Calculated properties

We ran PBEsol, harmonic on Sc₃CdO [Pm3̄m] (element: Cd) and found that its one-dimensional root mean square displacement of cadmium atoms at 298 K (PBEsol) is 0.078 Å.